{"compound": "Pb2OF5", "space_group": "C2/m, no. 12", "method": "DFT-PBEsol", "mean distance from the Pb site to its first shell of neighbours [Å]": 2.239}
{"compound": "Pb2Ge2C", "space_group": "Cm, no. 8", "method": "DFT-PBE", "remark": "doubtful: the result may have an error that comes from the set-up or the analysis", "mean distance from the Pb site to its first shell of neighbours [Å]": 2.933}